First-principles data

SnZrCl6 [R-3], Sb substituting for Sn, 1 in 4
functional: DFT (r2SCAN)
remark: doubtful
substitution energy: 2.13 eV

SrCa5Se6 [C2/m], As_Se center (site 1 of 2), 1 out of 18
functional: DFT (LDA)
remark: doubtful: it includes the strain energy of another functional's geometry
substitution energy: 3.05 eV

PtBi2Se [R-3m], Cl substituting for Se, 1 in 7
functional: DFT (r2SCAN)
remark: doubtful
substitution energy: -0.93 eV

β-strontium cyanamide, Ge_N center, 1 out of 16
functional: DFT (r2SCAN)
substitution energy: 4.89 eV

Pb2SnSe2Te [P3m1], Sb substituting for Sn, 1 in 4
functional: r2SCAN+rVV10
substitution energy: 1.13 eV

YAlGeO5 [Pbam], Cd_Al center, 1 out of 4
functional: DFT (PBEsol)
substitution energy: 8.00 eV

Mo2P3 [P-6m2], Se substituting for P (6-fold site), 1 in 21
functional: r2SCAN+D3(BJ)
substitution energy: 1.70 eV

CaCuPtGe2 [I-4m2], Na_Ca center, 1 out of 5
functional: DFT (PBEsol)
substitution energy: 1.73 eV

stibnite antimony trisulfide [Pnma], Ni_Sb center (5-fold site), 1 out of 16
functional: rVV10
substitution energy: 1.17 eV

ordered Cd0.75Hg0.25Se [Pmn21], Ga_Hg center, 1 out of 4
functional: DFT (r2SCAN)
substitution energy: -0.10 eV

Ga2Al4As5Sb [Cm], Si_As center (site 2 of 5), 1 out of 15
functional: PET-MAD-S 1.6 (machine-learned potential)
substitution energy: 1.70 eV

Hf6FeTe2 [P31m], P_Te center, 1 out of 6
functional: DFT (PBEsol)
substitution energy: -1.32 eV

Ti3VC3 [Cmcm], Ta_Ti center (site 2 of 2), 1 out of 12
functional: hybrid DFT (HSE06)
substitution energy: -0.05 eV

ZrAuGe2 [C2/m], Ga_Au center, 1 out of 8
functional: SevenNet-l3i5 (machine-learned potential)
substitution energy: -0.10 eV

Ir3Zn7 [P-1], Ni_Zn center (site 4 of 4), 1 out of 21
functional: hybrid DFT (HSE06)
substitution energy: -0.05 eV

Hf3Ge2 [P4/mbm], Ca_Hf center (4-fold site), 1 out of 18
functional: DFT (r2SCAN)
substitution energy: 1.62 eV

Hf4Zr2C5 [R-3m], V substituting for Hf (site 1 of 2), 1 in 12
functional: hybrid DFT (HSE06)
substitution energy: -0.24 eV

In2GaTe2Se [C2], S_Se center, 1 out of 5
functional: hybrid DFT (HSE06)
substitution energy: 0.16 eV

Sc3GeTe2 [C2/c], Ni_Ge center, 1 out of 6
functional: DFT (PBEsol)
remark: doubtful
substitution energy: 2.03 eV

CaGa3Al [I4mm], Ge_Al center, 1 out of 9
functional: DFT (PBEsol)
substitution energy: 0.06 eV

Sc3AsS2 [P-3m1], Si_As center, 1 out of 4
functional: PBEsol+SOC
substitution energy: 1.43 eV

NbCo3Ni3Al [Amm2], Ge_Al center, 1 out of 4
functional: DFT (r2SCAN)
substitution energy: 1.01 eV

D022 Pd3In, Fe_Pd center (site 2 of 2), 1 out of 24
functional: DFT (PBEsol)
remark: doubtful
substitution energy: 1.06 eV

α-lithium iridate, substitutional Bi on the Ir site, 1/6 substitution
functional: hybrid DFT (HSE06)
remark: doubtful: it includes the strain energy of another functional's geometry
substitution energy: 0.06 eV